First-principles data

hybrid DFT (HSE06) run on B-substituted Si dangling bond back-bonded to two C and one N near the interface between nitrided SiO2 and 4H-SiC(11-20), 0.7 Å into the 4H-SiC from interface 2 (remark: one site in one model; not checked against measurements) finished: passivation reaction energy (negative if exothermic) exchanging atoms with α-rhombohedral B and Si (Fermi level at mid-gap of 4H-SiC) = -0.24 eV
hybrid DFT (HSE06) run on B-for-Si substitution at a Si dangling bond with three N back-bonds near the interface of Si3N4 on polar GaN surfaces, 5.1 Å into the amorphous Si3N4 from interface 2, the N face, (000-1), of GaN against Si3N4 (remark: one site in one model; not checked against measurements) finished: passivation reaction energy (negative if exothermic) exchanging atoms with α-rhombohedral B and Si (Fermi level at mid-gap of GaN) = -1.52 eV